{"compound": "Si on Ga's site with added H near the interface of Al2O3 on Al0.25Ga0.75N(0001)", "system": "interface 1 (Al2O3 on Ga-polar Al0.25Ga0.75N(0001)), 3.4 Å into the Al0.25Ga0.75N", "method": "HISS", "remark": "one site in one model; the passivant doesn't stay bonded at the defect; not checked against measurements", "energy gain on capture of a free H atom (positive if bound) without change of the charge state +1 [eV]": -0.04, "H BE w.r.t. isolated atom (Fermi level at Al0.25Ga0.75N VB maximum, positive = bound) [eV]": 3.47, "E_bind(H) (isolated-atom reference, exothermic positive, E_F at midgap of Al0.25Ga0.75N) [eV]": 1.17}
{"compound": "two-Si-coordinated N dangling bond with extra H near the interface of Si3N4 and the polar faces of GaN", "system": "5.3 Å into amorphous Si3N4 from interface 1 (Ga face, (0001), of GaN)", "method": "r²SCAN", "remark": "one site in one model; a lower structure may be missing; a form with H as a separate proton is probably lower; not checked against measurements", "energy gain on capture of a free H atom (positive if bound) without change of the charge state 0 [eV]": 4.36, "H BE w.r.t. isolated atom (Fermi level at GaN VB maximum, positive = bound) [eV]": 3.36}
{"compound": "near-interface C_O with added H in a-SiO2/a-InGaZnO4 (model 2)", "system": "3.4 Å into the a-InGaZnO4 from interface 2", "method": "HSE", "remark": "one site in one model; includes a wider rearrangement of the stack; not checked against measurements", "energy gain on capture of a free H atom (positive if bound) without change of the charge state +3 [eV]": 2.71, "energy gain on capture of a free H atom (positive if bound) without change of the charge state +2 [eV]": 2.26, "energy gain on capture of a free H atom (positive if bound) without change of the charge state +1 [eV]": 3.41, "energy gain on capture of a free H atom (positive if bound) without change of the charge state 0 [eV]": 3.29}
{"compound": "C on Si's site with added H near the interface of nitrided SiO2 on 4H-SiC(11-20)", "system": "6.8 Å into the 4H-SiC from interface 1", "method": "r²SCAN", "remark": "one site in one model; the passivant doesn't stay bonded at the defect; not checked against measurements", "energy gain on capture of a free H atom (positive if bound) without change of the charge state 0 [eV]": 1.70, "energy released on capture of an isolated hydrogen atom from vacuum (E_F − E_V = 0 in 4H-SiC) [eV]": 2.81, "E_bind(H) (isolated-atom reference, exothermic positive, E_F at midgap of 4H-SiC) [eV]": 1.70}
{"compound": "oxygen vacancy with incorporated hydrogen near the interface between amorphous ZrO2 and the amorphous Al2O3 beneath it", "system": "0.9 Å into the a-Al2O3 from interface 1", "method": "r²SCAN", "remark": "one site in one model; includes a wider rearrangement of the stack; not checked against measurements", "energy gain on capture of a free H atom (positive if bound) without change of the charge state 0 [eV]": 2.75, "H binding energy with E_F at the conduction band edge of a-ZrO2 (free-atom reference, positive = bound) [eV]": 2.75}
{"compound": "S_Si–H complex near the interface of HfO2/SiO2 on Si0.75Ge0.25(001) strained to Si", "system": "2.5 Å inside Si0.75Ge0.25 from interface 1, the top Si0.75Ge0.25 (001) surface capped by SiO2", "method": "HISS", "remark": "one site in one model; includes a wider rearrangement of the stack; not checked against measurements", "energy gain on capture of a free H atom (positive if bound) without change of the charge state +1 [eV]": 2.88, "H BE w.r.t. isolated atom (Fermi level at Si0.75Ge0.25 VB maximum, positive = bound) [eV]": 2.78, "E_bind(H) (isolated-atom reference, exothermic positive, E_F at midgap of Si0.75Ge0.25) [eV]": 2.88, "E_b vs. free H atom (E_F = E_c of Si0.75Ge0.25, > 0 if bound) [eV]": 2.85}
{"compound": "C substituting for O, with H added, near the a-HfO2/a-InGa3Zn2O8 interface", "system": "1.9 Å into the a-InGa3Zn2O8 from interface 1", "method": "r²SCAN", "remark": "one site in one model; includes a wider rearrangement of the stack; an unsure charge correction; the passivant doesn't stay bonded at the defect; not checked against measurements", "binding energy of H relative to a free H atom (positive if bound), Fermi level at the VBM of amorphous InGa3Zn2O8 [eV]": 4.57, "hydrogen binding energy (positive when bound, relative to the free atom) for a midgap Fermi level in amorphous InGa3Zn2O8 [eV]": 3.72, "H binding energy with E_F at the conduction band edge of a-InGa3Zn2O8 (free-atom reference, positive = bound) [eV]": 2.86}
{"compound": "Mg on Ga's site with added H near the interface of pseudomorphic Al0.25Ga0.75N on GaN(0001)", "system": "interface 1 (Al0.25Ga0.75N on Ga-polar GaN(0001)), 3.7 Å into the GaN", "method": "HSE", "remark": "one site in one model; not checked against measurements", "energy gain on capture of a free H atom (positive if bound) without change of the charge state 0 [eV]": 3.85, "H BE w.r.t. isolated atom (Fermi level at GaN VB maximum, positive = bound) [eV]": 3.85, "E_bind(H) (isolated-atom reference, exothermic positive, E_F at midgap of GaN) [eV]": 2.32, "E_b vs. free H atom (E_F = E_c of GaN, > 0 if bound) [eV]": 0.72}
{"compound": "Si on As's site with added H near the interface of Al2O3 on As-terminated In0.5Ga0.5As(001)", "system": "at a depth of 3.8 Å in In0.5Ga0.5As, measured from interface 1 between its upper As-terminated (001) face and Al2O3", "method": "HSE", "remark": "one site in one model; the passivant doesn't stay bonded at the defect; its depth differs with its charge; not checked against measurements", "energy gain on capture of a free H atom (positive if bound) without change of the charge state -1 [eV]": 1.03}
{"compound": "O on N's site with added H near the interface of Al2O3 on GaN(0001)", "system": "interface 1 (Al2O3 on Ga-polar GaN(0001)), 0.9 Å into the GaN", "method": "HISS", "remark": "one site in one model; not checked against measurements", "energy gain on capture of a free H atom (positive if bound) without change of the charge state 0 [eV]": 2.44, "H BE w.r.t. isolated atom (Fermi level at GaN VB maximum, positive = bound) [eV]": 4.24, "E_bind(H) (isolated-atom reference, exothermic positive, E_F at midgap of GaN) [eV]": 2.21, "E_b vs. free H atom (E_F = E_c of GaN, > 0 if bound) [eV]": 1.78}
{"compound": "an O vacancy with added H near the interface of amorphous HfO2 on amorphous SiO2", "system": "2.7 Å into the amorphous HfO2 from interface 1", "method": "HSE", "remark": "one site in one model; includes a wider rearrangement of the stack; a lower structure may be missing; not checked against measurements", "hydrogen binding energy (positive when bound, relative to the free atom) for a midgap Fermi level in amorphous HfO2 [eV]": 2.24}
{"compound": "N substituting for O, with H added, near the a-Al2O3/a-InGaZnO4 interface", "system": "2.7 Å into the a-Al2O3 from interface 1", "method": "r²SCAN", "remark": "one site in one model; includes a wider rearrangement of the stack; not checked against measurements", "energy gain on capture of a free H atom (positive if bound) without change of the charge state +1 [eV]": 3.75, "energy gain on capture of a free H atom (positive if bound) without change of the charge state 0 [eV]": 4.26, "H binding energy with E_F at the conduction band edge of a-InGaZnO4 (free-atom reference, positive = bound) [eV]": 3.30}